SnSi2Ge3 in C2/m, (110) surface, 7.9 Å film, hydrogen-capped
functional: HSE06 hybrid DFT
electron affinity (EA): 3.26 eV

In5P2As2Sb in Cm, (010) surface, 4.3 Å film
functional: HSE06 hybrid DFT
electron affinity (EA): 3.30 eV